DFT-r2SCAN gives Sc₂Zr₂Co₃ (space group I2₁3) an E_form of -0.10 eV/atom.
DFT-r2SCAN gives manganese (Mn) (space group C2/m) a Mn-3d N(EF) per eV per Mn atom of 0.48.